amorphous WO$_3$ with 4.1 × 10¹⁴ OH/cm² (model of W native oxide), inhibitor layer of pyridine (bound by pyridine + H* → C5H6N*), inhibitor coverage 0.7 nm⁻² (molecules), 1.46 nm² cell by r2SCAN+rVV10 (remark: one patch of a glass that a learned potential made; this layer may not form) → Bader charge of the largest adsorbed moiety of a molecule, averaged over the molecules 0.92 e, change in cell dipole moment relative to the uninhibited surface, positive with the positive end outward 0.95 e Å